First-principles data

Task: estimate the MS1 result for A15 AsV3 (Pm-3n).
Answer: E_form -0.53 eV per atom